{"compound": "Ba4AlGa3O10", "space_group": "Fmm2", "method": "r2SCAN", "theoretical density [g/cm^3]": 5.846, "average nearest-neighbor distance [Å]": 2.015, "cell parameter a [Å]": 8.083, "unit-cell edge length b [Å]": 17.06, "c lattice constant [Å]": 7.788, "mean bond length between the Ba site and its 7 nearest neighbours [Å]": 2.727}
{"compound": "AgZrZn2", "space_group": "P4/mmm", "method": "r2SCAN", "theoretical density [g/cm^3]": 8.107, "average nearest-neighbor distance [Å]": 2.762, "cell parameter a [Å]": 3.127, "c lattice constant [Å]": 6.910, "mean bond length between the Ag site and its 12 nearest neighbours [Å]": 2.853}
{"compound": "Zr3VN2", "space_group": "Amm2", "method": "r2SCAN", "theoretical density [g/cm^3]": 6.669, "average nearest-neighbor distance [Å]": 2.141, "cell parameter a [Å]": 3.199, "unit-cell edge length b [Å]": 7.687, "c lattice constant [Å]": 7.141, "mean bond length between the V site and its 3 nearest neighbours [Å]": 2.032}
{"compound": "SrRhSi", "space_group": "P4/nmm", "method": "r2SCAN", "theoretical density [g/cm^3]": 4.871, "average nearest-neighbor distance [Å]": 2.666, "cell parameter a [Å]": 4.074, "c lattice constant [Å]": 8.980, "mean bond length between the Rh site and its 4 nearest neighbours [Å]": 2.373}
{"compound": "SrIn4Bi2", "space_group": "C2/m", "method": "PBEsol", "theoretical density [g/cm^3]": 8.083, "average nearest-neighbor distance [Å]": 3.235, "cell parameter a [Å]": 11.40, "unit-cell edge length b [Å]": 4.435, "c lattice constant [Å]": 8.022, "lattice parameter β (conventional cell) [deg]": 102.1}
{"compound": "Sn3PbTe4", "space_group": "Pm-3m", "method": "HSE06", "theoretical density [g/cm^3]": 6.808, "average nearest-neighbor distance [Å]": 3.199, "cell parameter a [Å]": 6.398, "average distance between Pb and its 6 nearest neighbours [Å]": 3.199, "average distance between Sn and its 6 nearest neighbours [Å]": 3.199}
{"compound": "Mn2Al2Ge", "space_group": "P-3m1", "method": "r2SCAN", "theoretical density [g/cm^3]": 5.165, "average nearest-neighbor distance [Å]": 2.509, "cell parameter a [Å]": 4.136, "c lattice constant [Å]": 5.132, "mean bond length between the Mn site and its 11 nearest neighbours [Å]": 2.620}
{"compound": "ZrTi5", "space_group": "Cmmm", "method": "r2SCAN", "theoretical density [g/cm^3]": 5.019, "average nearest-neighbor distance [Å]": 2.774, "cell parameter a [Å]": 4.842, "unit-cell edge length b [Å]": 9.297, "c lattice constant [Å]": 4.859, "mean first-shell distance ⟨R⟩ for the Ti site [Å]": 3.010}
{"compound": "Ca3SiF2", "space_group": "Cmcm", "method": "r2SCAN", "theoretical density [g/cm^3]": 2.413, "average nearest-neighbor distance [Å]": 2.428, "cell parameter a [Å]": 8.743, "unit-cell edge length b [Å]": 11.68, "c lattice constant [Å]": 5.024, "mean bond length between the Si site and its 8 nearest neighbours [Å]": 3.251}
{"compound": "CaZn3Se4", "space_group": "P-43m", "method": "r2SCAN", "theoretical density [g/cm^3]": 4.474, "average nearest-neighbor distance [Å]": 2.525, "cell parameter a [Å]": 5.895, "mean bond length between the Ca site and its 4 nearest neighbours [Å]": 2.757}
{"compound": "MoAuZn", "space_group": "P4mm", "method": "r2SCAN", "theoretical density [g/cm^3]": 12.82, "average nearest-neighbor distance [Å]": 2.718, "cell parameter a [Å]": 2.718, "c lattice constant [Å]": 12.56, "mean bond length between the Au site and its 12 nearest neighbours [Å]": 2.832}
{"compound": "cubic perovskite SrFeO3", "system": "+3% [001] uniaxial strain", "method": "r2SCAN", "theoretical density [g/cm^3]": 5.595, "average nearest-neighbor distance [Å]": 2.070, "distance from iron to the closest atom in its first coordination shell [Å]": 1.898, "longest Fe bond length in the first coordination shell [Å]": 1.971, "average lateral strain [%]": -0.811, "experimental value": "unstrained SrFeO3 (perovskite, Pm-3m): density = 5.488 g/cm³ (from unit-cell volume)"}